| Crystal | Space group | Case | Method | E<sub>vac</sub> − E<sub>F</sub> [eV] |
|---|---|---|---|---|
| Ag3In2Sn2 | C2/m | (110) surface, 9.0 Å film | DFT-PBEsol | 4.3 |